Calculated properties

| crystal | system | theory | remark | result |
|---|---|---|---|---|
| the reaction cyclo[C(CHCH)CHCHCHCH]* → cyclo[C(CHC)CHCHCHCH]* + H* on Co(0001) | - | r2SCAN+rVV10//rev-vdW-DF2 | not checked against measurements; its magnetic state may differ from rev-vdW-DF2's | reaction energy with each species adsorbed separately 0.07 eV |
| SiBrCl₃* → SiBrCl₂* + Cl* on the Si-terminated Mo₃Si(110) surface | - | optB88-vdW//rev-vdW-DF2 | not checked against measurements; an adsorbed state has a lower form, perhaps behind a barrier | reaction energy with each species adsorbed separately -1.26 eV |
| Si(100)-(2×1) with H-Si-Si-H surface dimers (one H per dimer atom) | reaction Ru(dmbd)(CO)3 → Ru(dmbd)(CO)2* + CO (Ru(dmbd)(CO)3 = tricarbonyl(2,3-dimethylbutadiene)ruthenium), lateral cell area: 1.18 nm² | optB88-vdW//r2SCAN+rVV10 | not checked against measurements | reaction energy before product desorption, relative to the separated reactants 0.15 eV; reaction energy to the fully separated products, referenced to the separated reactants 0.39 eV; product desorption energy 0.24 eV |
| α-cristobalite SiO₂(101) with single silanols (one OH per surface Si) at 4.9 per nm² | reaction O-Hf(OMe)3* → O-HfH(OMe)2* + H2C=O (β-hydride elimination; following O-H* + Hf(OMe)4 → O-Hf(OMe)3* + MeOH; the grafted Hf is bonded to one O and one OH of the surface), 1.63 nm² slab cell | RPBE//r2SCAN+rVV10 | not checked against measurements | net reaction energy to the desorbed, separated products 2.62 eV; ΔE(ads. products), pre-desorption reaction energy 2.39 eV; E_des of the gaseous product 0.23 eV |
| bare tetragonal W2N(001), of the β-Mo2N type | reaction H2 → H* + H* (on the surface's metal atoms), lateral cell area: 1.46 nm² | rev-vdW-DF2//r2SCAN+rVV10 | not checked against measurements; its electronic state is in doubt; the slab has a lower form | annealed-surface reaction energy, separated reactants to adsorbed products -1.10 eV |
| the reaction Mo((CH3)3CN)2* → Mo(CH3C(CH2)(CH3)N)((CH3)3CN)* + H* on Mo(111) | - | RPBE//rev-vdW-DF2 | this method puts whole depositions too far uphill | reaction energy with each species adsorbed separately -0.04 eV |
| amorphous Si₃N₄ with 4.3×10¹⁴ cm⁻² NH₂ and 4.3×10¹⁴ cm⁻² NH | reaction [C2H3O2]* + Hf(MeCp)2Me2 → Me* + [C2H3O2]Hf(MeCp)2Me (Hf(MeCp)2Me2 = dimethylbis(methylcyclopentadienyl)hafnium) at a full inhibitor layer of acetic acid (bound by AcOH + NH2* → C2H3O2* + NH3; 4.3 per nm²), less one molecule per cell,, lateral cell area: 1.16 nm² | optB88-vdW//r2SCAN+rVV10 | not checked against measurements; its edge-sharing tetrahedra may be unusually reactive; one patch of a glass that a learned potential made; the slab has a lower form | reaction energy before product desorption, relative to the separated reactants -1.86 eV; reaction energy to the fully separated products, referenced to the separated reactants -0.81 eV |
| amorphous SiCN:H with a hydrogen content of 21 at.% (simulation cell Si₄₆N₃₂C₂₆H₂₈) | reaction Si-N + H2O → Si-OH + H-N of one molecule with one Si-N bond, for a single 1.84 Å bond selected for its low transition-state energy, attacked Si coordinated by 1 N and 3 C, leaving N by 3 Si at 84° and 132° to that bond | PBE0-D3(BJ) on r2SCAN+rVV10 geometries | the same calculation in r2SCAN+rVV10 missed its lab check on reaction energies; the glass is a bond-switching model; this glass's gap and easiest reactions may be those of defects | ΔE_rxn (vs. free molecule + empty glass, negative = favourable) -1.73 eV |
| amorphous Ta₂O₅ surface bearing 4.7 OH groups per nm² | reaction O-H* + RuCp2 → O-Ru(C5H5)* + CpH (RuCp2 = bis(cyclopentadienyl)ruthenium), lateral cell area: 1.27 nm² | rev-vdW-DF2//r2SCAN+rVV10 | not checked against measurements; one patch of a glass that a learned potential made; the slab has a lower form | reaction energy before product desorption, relative to the separated reactants -0.06 eV; reaction energy to the fully separated products, referenced to the separated reactants 1.29 eV; product desorption energy 1.35 eV |
| clean ruthenium (0001) surface | reaction AlEt3 → AlC4H9* + C2H5* + H* (in which further bonds part too; AlEt3 = triethylaluminium), lateral cell area: 1.01 nm² | rev-vdW-DF2//r2SCAN+rVV10 | not checked against measurements | reaction energy before product desorption, relative to the separated reactants -3.17 eV |
| the reaction SiHBr3* → SiBr3* + H* on Si-terminated tetragonal MoSi2(112) | - | r2SCAN+rVV10//rev-vdW-DF2 | not checked against measurements | reaction energy with each species adsorbed separately -1.43 eV |
| reaction Ni(tmeda)* → Ni(CH3N(CH3)CH2CHN(CH3)CH3)* + H* on Ni-terminated δ-Ni2Si(100) (axes b < a < c) | tmeda: tetramethylethylenediamine | RPBE//rev-vdW-DF2 | this method puts whole depositions too far uphill | reaction energy with each species adsorbed separately 0.41 eV |